Computed values

crystal; system; theory; remark; result
the reaction NH* + O* → OH* + N* on Al/Cu-terminated θ-CuAl2(101); -; rev-vdW-DF2; -; "N-H distance in the transition state (breaking bond) 1.31 Å; H-O distance in the transition state (forming bond) 1.24 Å; magnitude of the transition state's imaginary frequency (rigid slab) 1242 cm-1; net Bader charge on the adsorbate in the transition state -3.06 e; zero-point correction to the forward barrier -0.13 eV"
reaction NH₃* + Cl* → NH₂* + HCl* on Ir(111) precovered with 7.8 Cl per nm²; 1.03 nm² surface supercell; rev-vdW-DF2; "the barrier may be too high, as the path starts above the reactants' lowest state; the layer rearranges into a higher form than its reference, and a lower one may exist; the search may have missed a lower arrangement of the layer"; "N-H distance in the transition state (breaking bond) 2.52 Å; H-Cl distance in the transition state (forming bond) 1.30 Å; magnitude of the transition state's imaginary frequency (rigid slab) 213 cm-1; net Bader charge on the adsorbate in the transition state -0.11 e; zero-point correction to the forward barrier -0.21 eV"
dissociation of adsorbed NH₂ into NH* and H* on Al-terminated ZrAl₃(110) (D0₂₃ structure); -; rev-vdW-DF2; -; "N-H distance in the transition state (breaking bond) 1.45 Å; magnitude of the transition state's imaginary frequency (rigid slab) 1276 cm-1; net Bader charge on the adsorbate in the transition state -1.44 e; zero-point correction to the forward barrier -0.20 eV"
N₂H₄(ads) → NH₂NH(ads) + H(ads) on Ru(0001) with 1.3 nm⁻² of preadsorbed 2,4-dimethylpentadienyl; 1.59 nm² cell, dmpd: 2,4-dimethylpentadienyl; rev-vdW-DF2; -; "N-H distance in the transition state (breaking bond) 1.50 Å; magnitude of the transition state's imaginary frequency (rigid slab) 1231 cm-1; net Bader charge on the adsorbate in the transition state -0.21 e; zero-point correction to the forward barrier -0.26 eV"
CH₃NH₂* → CH₃NH* + H* on Al/Cu-terminated η2-CuAl(001) (axes b < c < a); -; rev-vdW-DF2; -; "N-H distance in the transition state (breaking bond) 1.57 Å; magnitude of the transition state's imaginary frequency (rigid slab) 1075 cm-1; net Bader charge on the adsorbate in the transition state -0.94 e; zero-point correction to the forward barrier -0.24 eV"